DFT results

Task: estimate the PBEsol result for SnSiO4 [Pnc2, #30].
Answer: mean distance from Si to its 6 nearest neighbours 1.844 Å